First-principles data

- CuGaGeP3 (I-42d, no. 122): r²SCAN+rVV10 net magnetic moment 0.00 μB per atom
- BaMn2P2 (I4/mmm, no. 139): r2SCAN meta-GGA spin polarisation of a current along its best direction 0.00 %, largest altermagnetic splitting 0.00 eV, mean altermagnetic splitting 0.000 eV